DFT results

formula & space group & case & theory & remark & specific surface energy [J/m2] \\
\hline
orthorhombic CuGd3O6 & Cmc21, orthorhombic & (131) surface & r2SCAN+U & may be polar & 1.1 \\